Calculated properties

Task: estimate the DFT (PBE) result for GeTi₂O₆ in C2 (remark: without LO-TO splitting).
Answer: highest Γ-point phonon frequency 940 cm-1

Task: estimate the DFT (PBE) result for γ-TiH in P4₂/mmc (remark: without LO-TO splitting).
Answer: highest Γ-point phonon frequency 1419 cm-1